crystal & space group & theory & result \\
\hline
Au2RuLa8C & P-1, no. 2 & r²SCAN & Ru local moment -0.06 Bohr magnetons \\
UBrF2 & Cmcm, no. 63 & r²SCAN+U & U local moment 2.57 Bohr magnetons \\
SrAg3Cs4F12 & Im-3m, no. 229 & r²SCAN & Ag local moment 0.57 Bohr magnetons \\
ZnRuY4 & C2/c, no. 15 & r²SCAN & Ru local moment -0.05 Bohr magnetons \\
InLa4Ge & P2_1/m, no. 11 & r²SCAN & Ge local moment -0.03 Bohr magnetons \\
Fe8Mo3Ti & P3m1, no. 156 & r²SCAN & Ti local moment -0.49 Bohr magnetons \\
CsPuMo2O8 & P-3m1 & r²SCAN+U & Pu local moment 4.37 Bohr magnetons \\
NiFe4 & I4/m, no. 87 & r²SCAN & Fe local moment 2.88 Bohr magnetons; Ni local moment 1.00 Bohr magnetons \\
CsBaPuBr6 & P-31c & r²SCAN+U & Pu local moment 4.81 Bohr magnetons \\
AlCoMnV & P4mm, no. 99 & r²SCAN & V local moment 0.26 Bohr magnetons; Mn local moment -0.73 Bohr magnetons; Co local moment 0.79 Bohr magnetons \\
Th2Zn17-type Co17Gd2 & - & r²SCAN & Gd local moment -7.32 Bohr magnetons \\
Mn6V5Ti & Cmmm, no. 65 & r²SCAN & Ti local moment -0.93 Bohr magnetons \\
EuVO4 & I41/amd & r²SCAN & Eu local moment 5.93 Bohr magnetons \\
ReEuH9 & Cmcm, no. 63 & r²SCAN & Eu local moment 6.76 Bohr magnetons \\
C20H28CoN4O12 & P-1, no. 2 & r²SCAN+rVV10 & Co local moment 2.61 Bohr magnetons \\
CoLa3Ge2 & Pnma, no. 62 & r²SCAN & Co local moment 1.29 Bohr magnetons \\
Co2Mn & P-3m1, no. 164 & r²SCAN & Mn local moment 3.40 Bohr magnetons; Co local moment 2.03 Bohr magnetons \\
CeK2RbBr6 & P2_1/c, no. 14 & r²SCAN+U & Ce local moment 1.01 Bohr magnetons \\
AgPdCl2F4 & P-1 & r²SCAN & Ag local moment 0.39 Bohr magnetons; Pd local moment 0.04 Bohr magnetons; Cl local moment 0.16 Bohr magnetons \\
Pd4Cu3YO12 & Im-3, no. 204 & r²SCAN+U & Cu local moment 0.64 Bohr magnetons; Pd local moment 0.08 Bohr magnetons; O local moment 0.08 Bohr magnetons \\
CoFe4B2P & I4/mcm, no. 140 & r²SCAN & Fe local moment 2.12 Bohr magnetons; Co local moment 1.32 Bohr magnetons; B local moment -0.08 Bohr magnetons; P local moment -0.07 Bohr magnetons \\
MnVP4O14 & P1, no. 1 & r²SCAN+U & Mn local moment 3.36 Bohr magnetons; V local moment 0.04 Bohr magnetons \\
Y4Ni3MnO12 & P-1 & r²SCAN+U & Mn local moment 2.70 Bohr magnetons \\
Fe7MnSr7BaO24 & R3m, no. 160 & r²SCAN+U & Mn local moment 2.86 Bohr magnetons \\